Simulation summary

crystal & space group & case & method & remark & Si-29 contact hyperfine constant [MHz] & ²⁹Si dipolar hyperfine coupling T (A∥ = a$_{iso}$ + 2T) [MHz] \\
\hline
4H-SiC & P63mc & Mg on Si's site next to Si on C's site, 4H polytype, charge +1, spin 1/2, on the hexagonal site of Si and the quasi-cubic site of C, about Cs symmetry, nucleus: Si with 4 C at 1.88 to 1.89 Å, 5.0 Å from the atom with the most spin, mean of 2 alike & r2SCAN on HSE06 geometries & this charge is never the stable one; the isotropic part lacks core polarization & -16.0 & -2.51 \\
silicon & - & Te$_{\mathrm{Si}}$-Pt$_{\mathrm{Si}}$, charge +1, spin 1/2, about Cs symmetry, nucleus: Si with 4 Si at 2.35 to 2.36 Å, 5.88 Å from the atom with the most spin, mean of 2 alike & PBEsol on HSE06 geometries & the isotropic part lacks core polarization & -24.7 & -3.56 \\